Calculated properties

We ran ωB97M-V//r2SCAN+rVV10 on the reaction O-H* + Hf(NEtMe)4 → O-Hf(NEtMe)3* + HNEtMe (Hf(NEtMe)4 = tetrakis(ethylmethylamido)hafnium) at a full inhibitor layer of trimethoxy(propyl)silane (bound by Si(nPr)(OMe)3 + H* → SiC5H13O2* + CH4O; 2.5 per nm²), less one molecule per cell, on amorphous HfO₂ surface bearing 6.7 OH groups per nm² (1.19 nm² cell) (remark: not checked against measurements; crowded by its periodic images; one patch of a glass that a learned potential made) and found that its activation barrier (from the adsorbed state) is 1.26 eV.